Simulation summary

Task: estimate the PET-OMat-S (machine-learned potential) result for MgSn2GeO4 in Pm (remark: doubtful: it includes the strain energy of another functional's geometry).
Answer: energy relative to the composition-weighted average of MgSn3O4 and MgGe3O4 in their Amm2 forms 7.738 meV/atom